Computed values

MACE-MPA-0 (machine-learned potential) gives CoNiCu (P4/nmm) an enthalpy of formation of -0.04 eV atom⁻¹.